Computed values

Calculations on Au2 Ca1 Ga1 Zn1 in I$\bar{4}$m2 with r2SCAN meta-GGA yield a modulus of the gold nuclear quadrupole coupling e²Qq/h of 219 MHz and a highest zero-field quadrupole resonance frequency of the Au nuclei of 113 MHz.
With r2SCAN meta-GGA, we obtain for the 193Ir Mössbauer effect in Co1 Cr1 Ir2 in Cmcm a quadrupolar splitting for Ir of 1.31 mm/s, an EFG V$_{zz}$ (Ir) of 7.91 ×10²¹ V/m² and an Ir-site field-gradient asymmetry parameter of 0.67.
Calculations on Sr2MgAs2 in Cmc21 with r2SCAN+rVV10 and r2SCAN yield a m* (hole polaron) of 1.0 m_e.
With r2SCAN with HSE06 band edges, we obtain for Nb vacancy in Sr2AlNbO6 in Fm-3m a transition level ε(−1/−5) measured from the VBM of 1.77 eV and a transition level ε(−1/−5) measured down from the CBM of 2.75 eV.
Calculations on mobile electrons in Cl4 Ga1 Na1 in P2$_1$2$_1$2$_1$ with HSE06 + spin-orbit coupling yield a Seebeck coefficient at 900 K and a carrier concentration of 1e+21 cm⁻³ of -41 μV/K.
With HSE06 hybrid DFT, we obtain for a missing N atom (V$_{\mathrm{N}}$) in α-NaFeO2-type SrHfN$_2$ in R$\bar{3}$m a transition level ε(+3/+2) measured from the VBM of 0.50 eV and a transition level ε(+3/+2) measured down from the CBM of 0.69 eV.
With r2SCAN+rVV10 shifted to the HSE06 gap, we obtain for C$_{17}$H$_{11}$Cl$_2$N$_3$O in P$\bar{1}$ an Abbe no. of 8.4.
With r2SCAN meta-GGA, we obtain for Au2 Th1 in P6/mmm a modulus of the gold nuclear quadrupole coupling e²Qq/h of 570 MHz and a highest zero-field quadrupole resonance frequency of the Au nuclei of 285 MHz.
With r2SCAN + spin-orbit coupling, we obtain for Co5 Hf1 Sc4 in P4/mmm an orbital moment μ$_L$ of Hf for spins parallel to the c axis of -0.032 μ_B and a Hf orbital magnetic moment (spin quantization axis along a) of -0.022 μ_B.
With r2SCAN meta-GGA, we obtain for Al8 Pd2 Zn1 in C2/m a mean Bader charge on palladium atoms of -3.23 e.
Calculations on ML MoSSe (S side down) on a silver(100) electrode with r2SCAN+rVV10 yield a sheet-induced vacuum level shift of -0.216 eV.
Calculations on B1 Co2 Ni1 Sc1 in P4/mmm with r2SCAN + spin-orbit coupling yield a magnetocrystalline anisotropy coefficient of 0.22 MJ/m³ and a magnetocrystalline anisotropy energy of 0.040 meV per magnetic atom.
With r2SCAN meta-GGA, we obtain for Ir1 La3 Pt2 Sn3 in P$\bar{6}$2m an EFG V$_{zz}$ (Ir) of 3.77 ×10²¹ V/m² and an Ir-site field-gradient asymmetry parameter of 0.00.
With r2SCAN + spin-orbit coupling, we obtain for Ta7Fe6 in R-3m a magnetocrystalline anisotropy coefficient of 0.82 MJ/m³ and a magnetocrystalline anisotropy energy of 0.17 meV per magnetic atom.
With r2SCAN meta-GGA, we obtain for the 193Ir Mössbauer effect in Ca2 Ir1 Rh3 in P6$_3$/mmc a quadrupolar splitting for Ir of -2.02 mm/s, an EFG V$_{zz}$ (Ir) of -13.1 ×10²¹ V/m² and an Ir-site field-gradient asymmetry parameter of 0.00.
Calculations on F6 Na1 Te1 in P312 with HSE06 hybrid DFT yield a max abs(m) in Te atomic spheres of 0.15 μ_B and a max abs(m) in F atomic spheres of 0.12 μ_B.